DFT results

## a free-standing (10-10) film of 6 cation layers cut from wurtzite (P63mc) AlN, 3×2 cell, bare, doped with 1 Lu for Al per 92 Å² cell, dopants in the second cation layer
r2SCAN on r2SCAN+rVV10 geometries results
remark: the same calculation in r2SCAN+rVV10 missed its lab check
Lu segregation energy from the middle of the slab, negative values favourable: -0.263 eV per Lu